rev-vdW-DF2 gives solid C3H9BF3P (SMILES C[P+](C)(C)[B-](F)(F)F) (molecular crystal, space group P21/m, Z = 2 in the primitive cell) a ⟨B–F⟩ of 1.413 Å, a ⟨B–P⟩ of 2.031 Å, a shortest non-bonded F...H distance between molecules of 2.39 Å, a shortest non-bonded B...H distance between molecules of 3.05 Å and a shortest non-bonded C...H distance between molecules of 2.99 Å.